Simulation summary

Mo63Al10Si27 metallic glass
functional: DFT (r2SCAN)
remark: a learned potential made the glass
ρ: 7.829 g cm⁻³
average number of nearest neighbors per atom: 12.3
average distance between bonded atoms: 2.790 Å
formation energy relative to the pure elements: -0.0748 eV atom⁻¹

amorphous Hf73Y27 oxide
functional: r²SCAN+rVV10
remark: a learned potential made the glass
ρ: 8.241 g cm⁻³
Young's modulus (Y): 138 GPa
average number of nearest neighbors per cation: 6.38
average distance between bonded atoms: 2.158 Å
formation energy relative to the pure elements: -3.77 eV atom⁻¹

a-(Al2O3)0.6(Y2O3)0.4
functional: r²SCAN+rVV10
remark: a learned potential made the glass
ρ: 4.041 g cm⁻³
Young's modulus (Y): 121 GPa
average number of nearest neighbors per cation: 5.25
average distance between bonded atoms: 2.054 Å
formation energy relative to the pure elements: -3.49 eV atom⁻¹

amorphous La60Hf23Sc17 oxynitride with 34% N
functional: r²SCAN+rVV10
remark: a learned potential made the glass
ρ: 6.615 g cm⁻³
Young's modulus (Y): 90.8 GPa
average number of nearest neighbors per cation: 5.71
average distance between bonded atoms: 2.343 Å
formation energy relative to the pure elements: -2.95 eV atom⁻¹

Fe68B14P18 metallic glass
functional: DFT (r2SCAN)
remark: a learned potential made the glass
ρ: 6.873 g cm⁻³
average number of nearest neighbors per atom: 11.8
average distance between bonded atoms: 2.472 Å
formation energy relative to the pure elements: -0.111 eV atom⁻¹

a-(ZrO2)0.33(SiO2)0.31(TiO2)0.19(HfO2)0.17
functional: r²SCAN+rVV10
remark: a learned potential made the glass
ρ: 4.858 g cm⁻³
Young's modulus (Y): 111 GPa
average number of nearest neighbors per cation: 5.46
average distance between bonded atoms: 1.971 Å
formation energy relative to the pure elements: -3.37 eV atom⁻¹

a-(In2O3)0.379(ZnO)0.331(SnO2)0.29
functional: r²SCAN+rVV10
remark: a learned potential made the glass
ρ: 6.634 g cm⁻³
Young's modulus (Y): 109 GPa
average number of nearest neighbors per cation: 5.34
average distance between bonded atoms: 2.108 Å
formation energy relative to the pure elements: -1.73 eV atom⁻¹

Zr73Al27 metallic glass
functional: DFT (r2SCAN)
remark: a learned potential made the glass
ρ: 5.734 g cm⁻³
average number of nearest neighbors per atom: 12.1
average distance between bonded atoms: 3.117 Å
formation energy relative to the pure elements: -0.164 eV atom⁻¹

amorphous Si56Mg32Ba12 oxynitride with 46% N
functional: r²SCAN+rVV10
remark: a learned potential made the glass
ρ: 3.318 g cm⁻³
Young's modulus (Y): 108 GPa
average number of nearest neighbors per cation: 4.63
average distance between bonded atoms: 2.049 Å
formation energy relative to the pure elements: -2.13 eV atom⁻¹

a-(Ta2O5)0.58(Al2O3)0.26(Y2O3)0.16
functional: r²SCAN+rVV10
remark: a learned potential made the glass
ρ: 6.629 g cm⁻³
Young's modulus (Y): 102 GPa
average number of nearest neighbors per cation: 5.63
average distance between bonded atoms: 2.008 Å
formation energy relative to the pure elements: -3.20 eV atom⁻¹

a-B0.49Si0.28La0.23O1.474N0.111
functional: r²SCAN+rVV10
remark: a learned potential made the glass
ρ: 3.491 g cm⁻³
Young's modulus (Y): 65.0 GPa
average number of nearest neighbors per cation: 4.36
average distance between bonded atoms: 1.914 Å
formation energy relative to the pure elements: -2.85 eV atom⁻¹

a-Ge19Sb36Te45
functional: r²SCAN+rVV10
remark: a learned potential made the glass
ρ: 5.773 g cm⁻³
Young's modulus (Y): 24.6 GPa
average number of nearest neighbors per atom: 2.85
average distance between bonded atoms: 2.811 Å
formation energy relative to the pure elements: 0.0542 eV atom⁻¹

a-As22Se57S21
functional: r²SCAN+rVV10
remark: a learned potential made the glass
ρ: 3.856 g cm⁻³
Young's modulus (Y): 12.5 GPa
average number of nearest neighbors per atom: 2.22
average distance between bonded atoms: 2.345 Å
formation energy relative to the pure elements: 0.0262 eV atom⁻¹

a-(SiO2)0.907(Al2O3)0.093
functional: a learned potential
ρ: 2.255 g cm⁻³
atomic density: 67.63 atoms/nm³
coordination number averaged over all cations: 4.01

amorphous Co73Hf20Zr7
functional: DFT (r2SCAN)
remark: a learned potential made the glass
ρ: 10.41 g cm⁻³
average distance between bonded atoms: 2.675 Å
formation energy relative to the pure elements: -0.0846 eV atom⁻¹

Ti62W18B20 metallic glass
functional: DFT (r2SCAN)
remark: a learned potential made the glass
ρ: 7.357 g cm⁻³
average number of nearest neighbors per atom: 11.9
average distance between bonded atoms: 2.744 Å
formation energy relative to the pure elements: -0.0944 eV atom⁻¹